{"compound": "wurtzite AlN", "space_group": "P63mc", "system": "interstitial Ni, neutral, 1e20 defects/cm³, averaged over directions", "method": "r2SCAN + T-matrix and Boltzmann transport", "remark": "this method missed its lab check", "reduction of the lattice thermal conductivity at 300 K [%]": 56, "added thermal resistivity at 300 K [m K/kW]": 3.7}
{"compound": "3C-SiC", "space_group": "F-43m", "system": "manganese on the silicon site, 1 × 10^20 defects per cm^3, each with charge +1 and 2 unpaired electrons, no phonon scattering by free carriers", "method": "HSE06 (partly with r2SCAN force constants) + T-matrix and Boltzmann transport", "remark": "the same calculation in r2SCAN missed its lab check on dopants that give free carriers; the defect's scattering is probably a little low; leaves out scattering by the defect's spin or reorientation; may not be converged in the phonon mesh; from a small supercell, whose images affect the defect strongly", "reduction of the lattice thermal conductivity at 300 K [%]": 48, "added thermal resistivity at 300 K [m K/kW]": 1.7}
{"compound": "zinc-blende BP", "system": "oxygen on the phosphorus site, off-centre O configuration, q = -1, n_def = 1 × 10^20 cm^-3, phonon–electron scattering omitted", "method": "r2SCAN + T-matrix and Boltzmann transport", "remark": "this method missed its lab check on dopants that give free carriers", "reduction of the lattice thermal conductivity at 300 K [%]": 67, "added thermal resistivity at 300 K [m K/kW]": 4.3}
{"compound": "wurtzite ZnO", "space_group": "P63mc", "system": "F on O's site, charge +1, no free-carrier scattering, 1e20 defects/cm³, averaged over directions", "method": "r2SCAN + T-matrix and Boltzmann transport", "remark": "this method missed its lab check on dopants that give free carriers; the defect's scattering is probably a little low", "reduction of the lattice thermal conductivity at 300 K [%]": 17, "added thermal resistivity at 300 K [m K/kW]": 4.1}
{"compound": "rhombohedral ZnInGaO4", "space_group": "R3m", "system": "silicon on the indium site, orientationally averaged, ordered configuration, 1×10²⁰ cm⁻³ defects in the +1 charge state, without scattering by free carriers", "method": "HSE06 (partly with r2SCAN force constants) + T-matrix and Boltzmann transport", "remark": "the same calculation in r2SCAN missed its lab check on dopants that give free carriers; the defect's scattering is probably a little low; the real, disordered material conducts heat much less well; probably a little high, from the phonon mesh", "reduction of the lattice thermal conductivity at 300 K [%]": 12, "added thermal resistivity at 300 K [m K/kW]": 5.2}
{"compound": "bixbyite In2O3", "space_group": "Ia-3", "system": "N on O's site, charge +3, 2 unpaired electrons, N relaxed off the site, no free-carrier scattering, 1e20 defects/cm³", "method": "PBEsol (partly with r2SCAN force constants) + T-matrix and Boltzmann transport", "remark": "the same calculation in r2SCAN missed its lab check on dopants that give free carriers; the defect's scattering is probably a little low; leaves out scattering by the defect's spin or reorientation; rough, as an atom is too loosely held to be harmonic", "reduction of the lattice thermal conductivity at 300 K [%]": 42, "added thermal resistivity at 300 K [m K/kW]": 56}
{"compound": "alpha-Al2O3", "space_group": "R-3c", "system": "lead on the aluminum site, q = +1, defect density 1×10²⁰ cm⁻³, without phonon-carrier scattering, orientational average", "method": "HSE06 (partly with r2SCAN force constants) + T-matrix and Boltzmann transport", "remark": "the same calculation in r2SCAN missed its lab check on dopants that give free carriers; the defect's scattering is probably a little low; may not be converged in the phonon mesh", "reduction of the lattice thermal conductivity at 300 K [%]": 34, "added thermal resistivity at 300 K [m K/kW]": 14}
{"compound": "β-Ga2O3", "space_group": "C2/m", "system": "La on Ga's site, octahedral Ga site, neutral, 1e20 defects/cm³, averaged over directions", "method": "r2SCAN + T-matrix and Boltzmann transport", "remark": "this method missed its lab check; probably a little high, from the phonon mesh", "reduction of the lattice thermal conductivity at 300 K [%]": 32, "added thermal resistivity at 300 K [m K/kW]": 25}
{"compound": "bromellite (BeO)", "system": "phosphorus on the beryllium site, q = +3, defect density 1×10²⁰ cm⁻³, without phonon-carrier scattering, orientational average", "method": "HSE06 (partly with r2SCAN force constants) + T-matrix and Boltzmann transport", "remark": "the same calculation in r2SCAN missed its lab check on dopants that give free carriers; the defect's scattering is probably a little low; from a small supercell, whose images affect the defect strongly; the force constants are rough", "reduction of the lattice thermal conductivity at 300 K [%]": 61, "added thermal resistivity at 300 K [m K/kW]": 4.1}
{"compound": "zinc-blende InP", "space_group": "F-43m", "system": "Au on In's site, charge -2, no free-carrier scattering, 1e20 defects/cm³", "method": "PBEsol (partly with r2SCAN force constants) + T-matrix and Boltzmann transport", "remark": "the same calculation in r2SCAN missed its lab check on dopants that give free carriers; the defect's scattering is probably a little low", "reduction of the lattice thermal conductivity at 300 K [%]": 62, "added thermal resistivity at 300 K [m K/kW]": 32}
{"compound": "zinc-blende GaP", "space_group": "F-43m", "system": "H on P's site, charge +2, H relaxed off the site, no free-carrier scattering, 1e20 defects/cm³", "method": "HSE06 (partly with r2SCAN force constants) + T-matrix and Boltzmann transport", "remark": "the same calculation in r2SCAN missed its lab check on dopants that give free carriers; the defect's scattering is probably a little low; rough, as an atom is too loosely held to be harmonic", "reduction of the lattice thermal conductivity at 300 K [%]": 78, "added thermal resistivity at 300 K [m K/kW]": 31}
{"compound": "cubic diamond (C)", "system": "substitutional molybdenum impurity, charge q = 0, 2S = 2, n_def = 1×10²⁰ cm⁻³", "method": "r2SCAN + T-matrix and Boltzmann transport", "remark": "this method missed its lab check; leaves out scattering by the defect's spin or reorientation", "reduction of the lattice thermal conductivity at 300 K [%]": 80, "added thermal resistivity at 300 K [m K/kW]": 1.7}